Simulation summary

Compound; Space group; Theory; Result
monoclinic AuGaSn3; No. 15; r2SCAN; ΔH_f 0.03 eV/atom
monoclinic Rb2NpBr4F2; No. 12; r²SCAN+rVV10; net magnetic moment μ 0.00 μB per atom